First-principles data

## Fm-3m CaF2(111) on P63/mmc ScAl3C3(0001)
r²SCAN+rVV10 with HSE06 band edges results
valence band offset (CaF2 relative to ScAl3C3): -8.33 eV
conduction band offset (CaF2 relative to ScAl3C3): 0.433 eV

## Fm-3m SrCl2(111) on P42/nmc HgI2(001)
r²SCAN+rVV10 with HSE06 band edges results
valence band offset (SrCl2 relative to HgI2): -1.46 eV
conduction band offset (SrCl2 relative to HgI2): 3.42 eV

## Fm-3m lithium fluoride (100)/Fd-3m carbon (100)
r²SCAN+rVV10 with HSE06 band edges results
valence band offset (LiF relative to C): -2.24 eV
conduction band offset (LiF relative to C): 4.30 eV

## Cmc21 aluminum tetraoxycarbide (010)/P42/mnm titanium dioxide (100)
r²SCAN+rVV10 with HSE06 band edges results
valence band offset (Al4CO4 relative to TiO2): 0.825 eV
conduction band offset (Al4CO4 relative to TiO2): 2.66 eV

## Fm-3m rubidium chloride (100)/P63/mmc InGaO3 (10-12)
r²SCAN+rVV10 with HSE06 band edges results
valence band offset (RbCl relative to InGaO3): 1.04 eV
conduction band offset (RbCl relative to InGaO3): 4.03 eV

## Fm-3m sodium chloride (100)/P21/c neodymium disulfide (100), lattice match 3
r²SCAN+rVV10 with HSE06 band edges results
remark: 4f levels left out
valence band offset (NaCl relative to NdS2): -2.29 eV
conduction band offset (NaCl relative to NdS2): 3.38 eV

## Fm-3m calcium fluoride (110)/R-3c lanthanum aluminate (10-14)
r²SCAN+rVV10 with HSE06 band edges results
valence band offset (CaF2 relative to LaAlO3): -2.84 eV
conduction band offset (CaF2 relative to LaAlO3): 1.40 eV

## Fm-3m argon (100)/P21/c tantalum oxynitride (100)
r²SCAN+rVV10 with HSE06 band edges results
valence band offset (Ar relative to TaON): -3.47 eV
conduction band offset (Ar relative to TaON): 3.87 eV

## F-43m BAs(110) on F-43m ScAuSn(110)
r²SCAN+rVV10 with HSE06 band edges results
valence band offset (BAs relative to ScAuSn): -0.317 eV
conduction band offset (BAs relative to ScAuSn): 1.28 eV

## P-3m1 neodymium oxysulfide (01-11)/P4/nmm tin monoxide (001)
r²SCAN+rVV10 with HSE06 band edges results
remark: 4f levels left out
valence band offset (Nd2O2S relative to SnO): -1.48 eV
conduction band offset (Nd2O2S relative to SnO): 2.17 eV

## P63/mmc boron nitride (0001)/F-43m gallium phosphide (110)
r²SCAN+rVV10 with HSE06 band edges results
valence band offset (BN relative to GaP): -1.30 eV
conduction band offset (BN relative to GaP): 2.01 eV

## I4/mmm SnF4(001) on Fm-3m HgF2(110), fit 2
r²SCAN+rVV10 with HSE06 band edges results
valence band offset (SnF4 relative to HgF2): -4.41 eV
conduction band offset (SnF4 relative to HgF2): -1.36 eV

## P-4m2 CdZnTe2 (100) [zincblende (110)]/F-43m boron phosphide (110)
r²SCAN+rVV10 with HSE06 band edges results
valence band offset (CdZnTe2 relative to BP): -0.134 eV
conduction band offset (CdZnTe2 relative to BP): -0.555 eV

## I41/a SrZnF4 (001)/P4/nmm Ba2OTe (001)
r²SCAN+rVV10 with HSE06 band edges results
valence band offset (SrZnF4 relative to Ba2OTe): -5.36 eV
conduction band offset (SrZnF4 relative to Ba2OTe): -0.119 eV

## Fm-3m Na2O(111) on R-3m Th3N4(0001)
r²SCAN+rVV10 with HSE06 band edges results
valence band offset (Na2O relative to Th3N4): -1.78 eV
conduction band offset (Na2O relative to Th3N4): -0.421 eV

## R-3m cadmium cyanamide (11-20)/P-3m1 tin disulfide (0001)
r²SCAN+rVV10 with HSE06 band edges results
valence band offset (CdCN2 relative to SnS2): 1.54 eV
conduction band offset (CdCN2 relative to SnS2): 2.86 eV